Formula & Symmetry & System & Functional & Remark & Result \\
\hline
m-HfO₂ & - & W replacing Hf next to Y replacing Hf, charge -1, spin 1, about C1 symmetry, nucleus: Hf with 7 O at 2.05 to 2.25 Å, 3.41 Å from the atom with the most spin & r2SCAN on HSE06 geometries & hardly checked against measurements for such a metal; the isotropic part lacks core polarization & isotropic ¹⁷⁷Hf hyperfine coupling a 7.81 MHz; axial ¹⁷⁷Hf hyperfine coupling b (A∥ = a + 2b) -0.23 MHz \\
otherwise adsorbate-free β2(2×4) GaAs(001) & - & reaction C(CH3)3* → H* + CH2C(CH3)2(g) (β-hydride elimination; the group's β H atom goes to the As atom that bore the alkyl) at the two atoms of one dimer (As-C(CH3)3 and bare As), top-dimer site, 2.55 nm² simulation cell & rev-vdW-DF2//r2SCAN+rVV10 & not checked against measurements; other bonds change too; the surface rearranged as it relaxed & reaction energy (to the separated products) 1.44 eV; reaction energy (to the adsorbed products, before desorption) 1.17 eV; desorption energy of the gaseous product 0.27 eV \\
first-order saddle point on the gas-phase ligand-exchange pathway from RhF₆ + BCl₃ to RhClF₅ + BCl₂F & - & S = 3/2 & ωB97X-D3(BJ) & - & magnitude of the imaginary frequency 96 cm-1; total Hirshfeld charge on the first reactant's atoms -0.25 e; net spin population on the first reactant's atoms 2.00 \\
ordered Ga₀.₈₇₅Al₀.₁₂₅As & F4̄3m, no. 216 & interstitial Zn, chemically ordered alloy & r2SCAN with HSE06 band edges & a further charge may be stable; a lower state may be missing & highest stable charge 2 e; lowest stable charge 0.00 e \\
sapphire (Al₂O₃) & - & interstitial O next to interstitial O, charge +2, C1 symmetry, local vibrational mode: the 2nd highest of 2, mainly a stretch of O-O & PBEsol at r2SCAN's lattice & its lab check passed, but had no case like this & harmonic wavenumber 1131 cm-1 \\
polar orthorhombic (Pca21) Hf₀.₇₅Zr₀.₂₅O₂ with Gd on 6.25% of the cation sites and compensating vacancies on 1.56% of the O sites & - & zero external stress, one Hf₂₃Zr₇Gd₂O₆₃ SQS supercell, one domain, index 1 for the long axis and 3 for the polar axis, pointing along P relative to fluorite & DFT (PBEsol) & not checked against measurements & elastic constant C44 83 GPa; elastic constant C55 78 GPa; elastic constant C66 114 GPa \\
zinc-blende GaP & - & N replacing P next to Zn replacing Ga, charge -1, atom: Ga with 1 N at 2.01 Å and 3 P at 2.40 to 2.41 Å, 2.0 Å from the defect & PBEsol ΔSCF on r2SCAN geometries & such values missed their lab check, which had only other elements; one k-point can split like atoms by about 0.3 eV & core-level Ga 2p binding-energy shift (relative to the perfect crystal) -0.12 eV \\
hydroxylated rutile SnO₂(110) with 4.7 terminal and 4.7 bridging OH groups per nm² & - & reaction O-H* + O-Sn(OH)3* → (O)2Sn(OH)2* + H2O (condensation; following O-H* + SnCl4 → O-SnCl3* + HCl and then O-SnCl3* + H2O → O-SnCl2(OH)* + HCl and then O-SnCl2(OH)* + H2O → O-SnCl(OH)2* + HCl and then O-SnCl(OH)2* + H2O → O-Sn(OH)3* + HCl; the grafted Sn is bonded to one O and one OH of the surface), 1.29 nm² supercell & ωB97M-V//r2SCAN+rVV10 & not checked against measurements; sensitive to the slab's thickness & activation barrier 0.11 eV; overall barrier (largest rise from any state to a later one, desorption included) 1.25 eV \\